Simulation summary

Calculations on GeSi<sub>6</sub>C in Pm with PW91 (remark: doubtful: it includes the strain energy of another functional's geometry) yield a formation energy of 0.22 eV/atom. Calculations on BiCr<sub>2</sub>FeO<sub>6</sub> in R3 with PBE+U yield a formation energy of -1.96 eV/atom.